rev-vdW-DF2//r²SCAN+rVV10 run on otherwise Cl-covered Si(001)-2×1 with rebonded SB steps, reaction CH3* + H* → CH4(g) (recombinative desorption) at two neighbouring rebonded atoms at a step's foot (Si-CH3 and Si-H), 4.73 nm² cell (remark: not checked against measurements; a state with two lone dangling bonds may have a lower, spin-polarized form) finished: reaction energy (to the separated products) = 2.17 eV, reaction energy (to the adsorbed products, before desorption) = 2.03 eV, desorption energy of the gaseous product = 0.14 eV
ωB97M-V without VV10//ωB97X-D3(BJ) run on gaseous InCl2(NHtBu), name: (tert-butylamido)dichloroindium finished: dipole moment = 3.58 D
r²SCAN+rVV10 run on polar orthorhombic (Pca21) HfO2 with Y on 12.5% of the cation sites, Ti on 6.25% of the cation sites and compensating vacancies on 3.12% of the O sites, stress-free, one quasi-random Hf26Y4Ti2O62 cell, single domain, axis 1 the long one and 3 along the polarization as counted from fluorite (remark: the polar phase is strongly distorted) finished: clamped-ion piezoelectric constant e33 = 0.44 C/m², internal-strain part of the piezoelectric constant e33 = -1.09 C/m², clamped-ion elastic constant C33 = 449 GPa
LAK on r²SCAN geometries run on low-density amorphous InGaZnO4 (5.53 g/cm³), In atom (with a share of the trapped electrons; neighbours O at 2.12, 2.13 and 2.13 Å; nearest metal Zn at 2.58 Å; 3.79 Å from the defect) at an O vacancy holding one H (charge -1; as H on metal; the missing O was bonded to 1 Ga and 2 Zn; nearest metals Zn at 1.8 Å, Zn at 2.5 Å, Ga at 2.7 Å, Zn at 3.4 Å and Ga at 3.8 Å) (remark: such values missed their lab check, which had only other elements; a learned potential made the glass; metals trap two of the electrons, and in HSE06 such forms are almost never as stable as charge +1) finished: quadrupole coupling C_Q of ¹¹⁵In = -219 MHz, field-gradient asymmetry η = 0.13
HSE06-D3(BJ)//r²SCAN+rVV10 run on amorphous Al2O3 surface bearing 7.2 OH groups per nm², reaction O-H* + HfCp2Cl2 → O-Hf(C5H5)Cl2* + CpH (HfCp2Cl2 = dichlorobis(cyclopentadienyl)hafnium), 1.11 nm² cell (remark: r2SCAN+rVV10 missed its lab check on barriers; one patch of a glass that a learned potential made; the slab has a lower form) finished: activation barrier (from the adsorbed state) = 1.01 eV, transition-state energy (relative to the separated reactants) = -0.52 eV
DLPNO-CCSD(T)/CBS//B3LYP-D4 plus ωB97M-V/SMD solvation run on aqueous cleavage of the B-O bond of [B(OH)2F-OSiH3]⁻ (a cluster model of borosilicate glass) by acid hydrolysis with H3O⁺, 3 further explicit waters, etchant at 1 mol/L, dissociative path (remark: this method missed its lab check) finished: Gibbs energy of the reactant complex relative to the separated reactants (25 °C) = -11.4 kJ/mol, Gibbs energy of the first transition state relative to the separated reactants (B-O breaks, 25 °C) = 22.7 kJ/mol, Gibbs energy of the intermediate relative to the separated reactants (with the bond broken and nothing in its place, 25 °C) = -2.4 kJ/mol, Gibbs energy of the second transition state relative to the separated reactants (B-O forms, 25 °C) = 20.2 kJ/mol, Gibbs energy of the product complex relative to the separated reactants (25 °C) = 2.4 kJ/mol
r²SCAN run on cubic OsSi (osmium monosilicide) (Pm-3m, No. 221), native osmium interstitial (remark: not checked against measurements; uses lower magnetic states in which it wasn't relaxed) finished: effective formation energy (stoichiometric crystal at 300 °C) = 8.95 eV
HSE run on A-lanthanum sesquioxide, molybdenum incorporated on the lanthanum sublattice (remark: less sure for a partly filled d or f shell; r2SCAN misplaces the host's 4f levels; the host's gap may be too narrow) finished: transition level above valence band (+3/+2) = 2.35 eV, transition level below conduction band (+3/+2) = 2.93 eV, transition level above valence band (+2/+1) = 3.21 eV, transition level below conduction band (+2/+1) = 2.07 eV, transition level above valence band (+1/-1) = 3.71 eV, transition level below conduction band (+1/-1) = 1.56 eV
HSE run on Si(001) with an overlayer of SiO2 (model 3), Si atom (bonded to 3 Si at 2.34 Å; 4.0 Å from the defect's centre; 8.8 Å into the Si from the interface) at a Si vacancy (charge -1; spin moment 1 μB; 8.8 Å into the Si from the interface) in a stack (remark: one small model of the interface; atoms move off their sites) finished: intrinsic-atomic-orbital (IAO) charge of Si (ground state) = -0.05 e
rev-vdW-DF2//r²SCAN+rVV10 run on (10-14) NiCl2, reaction Ni* + 2 Cl* + TMEDA(g) → Ni vacancy + NiCl2(TMEDA)(g) (TMEDA = tetramethylethylenediamine) at a top Ni atom (originally bonded to 5 Cl), 1.44 nm² cell (remark: not checked against measurements) finished: overall reaction energy per atom removed = 0.78 eV
HSE run on V_O + N near the interface of a-SiO2 on a-InGaZnO4 (model 2), 1.2 Å into the amorphous InGaZnO4 from interface 1 (remark: one site in one model; a metastable level; an unsure charge correction; this method missed its lab check) finished: transition level above valence band of amorphous InGaZnO4 (+3/+2) = 1.16 eV
HSE06-D3(BJ)//r²SCAN+rVV10 run on pristine β-Si3N4(0001), etch step HCl(g) → Cl (on 1 Si) + H (on 1 N) (HCl splitting its H-Cl bond, starting over Si and N), 1.50 nm² cell (remark: the surface is metastable, as it has a lower form) finished: calculated gap of the thin slab with its surface states (before the step) = 3.77 eV, highest occupied level of the slab (before the step, relative to vacuum) = -6.76 eV, lowest unoccupied level of the slab (before the step, relative to vacuum) = -2.99 eV, calculated gap of the thin slab with its surface states (with the products adsorbed) = 3.69 eV
scalar-relativistic r²SCAN run on neutral N atom interacting with a neutral Cl atom in vacuum, lowest electronic state found, the interaction energy over the bare nuclei's repulsion (remark: not checked against measurements) finished: screening function (0.1 Å apart) = 0.522, screening function (0.125 Å apart) = 0.459, screening function (0.15 Å apart) = 0.408, screening function (0.2 Å apart) = 0.327, screening function (0.25 Å apart) = 0.262, screening function (0.3 Å apart) = 0.208
HSE06 on r²SCAN geometries run on cubic AlAs (aluminium arsenide) (F-43m, No. 216), intrinsic-type stacking fault on the (111) plane, under 3% tensile strain along the plane's normal, counting the work against that constant stress, repeated every 47 Å (remark: not checked against measurements; a shift away from the gap comes only from the repetition) finished: calculated band gap narrowing = -0.009 eV, valence band edge relative to the perfect crystal's = 0.024 eV, conduction band edge relative to the perfect crystal's = 0.033 eV
B2GP-PLYP-D3(BJ)//ωB97X-D3(BJ) run on appearance of H⁺ from gaseous AlHFCl under electron impact (co-products: AlFCl + 2 e⁻) (remark: not checked against measurements) finished: thermochemical threshold energy at 0 K = 17.09 eV
DD-r²SCAN run on 4H-SiC (P63mc), Mg on Si's site next to a vacancy of C, on the hexagonal site of Si and the quasi-cubic site of C, net spin 1 μB at charge +1 and 0 μB at charge 0 (remark: such barriers missed their lab check, and real ones can be far lower) finished: Marcus capture barrier (hole capture at charge 0) = 0.01 eV
HSE06+rVV10 on r²SCAN+rVV10 geometries run on single Na atom on suspended single-layer 1T-TiS2 with one V_S in the top face (remark: not checked against measurements) finished: barrier to pass through the sheet from where it lands (from above) = 3.94 eV, barrier to pass through the sheet from where it lands (from below) = 3.91 eV
one-shot HSE06 on r²SCAN+rVV10 orbitals and geometries run on a free-standing (011) film of 8 cation layers cut from polar orthorhombic (Pca21) Hf0.5Zr0.5O2, polar axis c, Hf and Zr in alternate planes, with 1 × (O²⁻ added on the positive face and O²⁻ taken off on the negative face) per 37 Å² cell (remark: this method missed its lab check; it may have no barrier to the lower form; only metastable; the k-mesh can miss a band edge) finished: ionisation energy (from the bulk band edge, polarization's positive face) = 7.98 eV, ionisation energy (from the bulk band edge, polarization's negative face) = 6.52 eV
r²SCAN run on Y-doped zinc-blende Ga0.75Sc0.25N (4.17% of cations replaced), stress-free, one quasi-random Ga34Sc12Y2N48 cell (remark: not checked against measurements) finished: energy relative to the wurtzite phase = 64.1 meV per formula unit
B2GP-PLYP-D3(BJ)//ωB97X-D3(BJ) run on gas-phase dissociative ionization e⁻ + norbornadiene → C7H7 (SMILES C1=CC2C=C[C]1C2) + H⁺ + 2 e⁻, parent molecule: bicyclo[2.2.1]hepta-2,5-diene (remark: this method's mean absolute error is over its lab check's limit) finished: thermochemical threshold energy at 0 K = 18.15 eV
RPBE//rev-vdW-DF2 run on Hf(CH3)2Cp2 adsorbed on Hf/N-terminated HfN(100) (remark: the same calculation in rev-vdW-DF2 missed its lab check; the program warned about an electronic state) finished: adsorption energy (negative if bound) = 0.20 eV, formation energy (against Hf(s), CH4(g) and H2(g)) = 12.87 eV
r²SCAN+rVV10 run on bare (0001)-oriented cobalt surface, F atom (bonded to 3 Co of the surface; one of 2 alike) of reacted F2 (split into 2 × F (on Co)), coverage 1.19 per nm² (remark: other products may be lower) finished: shortest bond length F-Co (to the surface) = 2.00 Å, longest bond length F-Co (to the surface) = 2.06 Å, height above the adsorbate-free surface's top heavy atom = 1.5 Å
HSE run on cubic C (carbon) (Fd-3m, No. 227), germanium–vacancy pair (Ge_C–V_C), net spin 2 μB at charge 0 and 1 μB at charge -1 (remark: such values missed their lab check) finished: relaxation energy (charge 0, from the geometry of charge -1) = 0.06 eV, Huang Rhys factor (charge 0, from the geometry of charge -1) = 0.58, effective phonon energy (charge 0, along the 0/-1 configuration coordinate) = 103 meV, relaxation energy (charge -1, from the geometry of charge 0) = 0.06 eV, Huang Rhys factor (charge -1, from the geometry of charge 0) = 0.58, effective phonon energy (charge -1, along the 0/-1 configuration coordinate) = 104 meV
r²SCAN+rVV10 on rescaled PBEsol geometries run on Cu (Fm-3m), solute Sn on the (111) surface, unreconstructed, with the A step (close-packed, with a square microfacet), on the vicinal (557) surface with terraces 12.4 Å wide, one Sn per 7.6 Å of step, relative to Sn in place of a top-layer Cu atom in the terrace's middle (remark: not checked against measurements; sensitive to the k-mesh) finished: site energy (in place of a step-edge Cu atom) = -0.20 eV, site energy (in place of a top-layer Cu atom at the step's foot) = 0.40 eV, site energy (attached to the step as an adatom, with the extra Cu atom at the bulk's energy) = 0.03 eV, site energy (as an adatom on the terrace, with the extra Cu atom at the bulk's energy) = 0.79 eV